When the gas-phase dissociation RuCpMe⁺ → RuCp + CH3⁺ is calculated with ωB97M-V//ωB97X-D3(BJ) (remark: not checked against measurements), the dissociation energy at 0 K is 5.71 eV.